First-principles data

DFT-PBEsol run on Nb6CN2, (10-10) film, about 9 Å thick (on the ordered crystal's own axes) finished: length of lattice vector a = 4.944 Å, b-axis lattice constant = 5.303 Å, mean distance to the closest neighbouring atom = 2.095 Å, thickness between the outermost atoms = 7.629 Å
SevenNet-0 (machine-learned potential) run on hexagonal URhGa (P-62m, no. 189), neutral Uᵢ defect, 27-atom cell, from the pure elements finished: energy of formation = 1.15 eV
PET-OMat-S+D3(BJ) (machine-learned potential) run on monoclinic CdZn₂S₃ (Cm, no. 8), neutral V(S) defect (site 6 of 6), 36-atom cell, from the pure elements finished: energy of formation = 2.16 eV
DD-r2SCANH run on hexagonal zinc indium sulfide (P-3m1, no. 164), As(S) defect (site 1 of 4), 1 in 24 (remark: doubtful: the cells may differ in a second way, such as a distortion that only some of them made, so their differences needn't come from the stated change) finished: computed largest energy gap near the Fermi level = 0.662 eV, total spin magnetic moment of the cell = 1 Bohr magnetons, largest atomic spin magnetic moment = 0.201 Bohr magnetons; vs measured: undoped ZnIn2S4 (phase not stated): band gap 2.2 eV
DFT-PBEsol run on Ti3CoRu2Si3 (Amm2) (remark: doubtful: the cell and its end members may not have kept one structure) finished: mixing enthalpy with respect to P-62m TiCoSi and P-62m TiRuSi = 7.547 meV atom⁻¹
DFT-HSE06 run on Y3TaO7 (P-1), P substituting for O (site 1 of 7), 1 in 28 finished: length of lattice vector a = 6.297 Å, b-axis lattice constant = 6.567 Å, cell length c = 7.571 Å, average distance from the impurity site to its closest neighbour = 2.457 Å, relative change in volume per atom = 2.558 %
optB88-vdW run on rhombohedral LuOBr (lutetium oxybromide) (R-3m, no. 166), two-dimensional (2D) nanosheet, 1 layer finished: orientationally averaged effective hole mass (harmonic average) = 1.229 m0
sX-LDA run on RbAuBr4 (P21/c), (001) surface, 13.1 Å film finished: computed energy gap = 1.91 eV